freestanding ZrO$_{2}$ membrane with (001) faces and 6 cation layers, derived from the monoclinic P21/c polymorph, p(2×1), clean surfaces, 2 substitutional Ga at Zr sites with 1 O vacancy per 54 Å² cell, dopants in the surface cation layer by r²SCAN+rVV10 (remark: not checked against measurements) => effective coordination number averaged over Ga sites 4.35, mean Ga bond distance 1.913 Å, average net Bader charge per Ga atom 1.91 e, nearest-neighbor Ga–Ga distance 3.57 Å, shortest Ga–V_O distance 2.25 Å, mean change of the bond vectors well away from the dopants 0.01 Å